First-principles data

Task: estimate the DFT-PBEsol result for a (110) slab of Sr$_2$HgAsSb [Cmc2$_1$] (8.8 Å film).
Answer: electron affinity (EA) 2.42 eV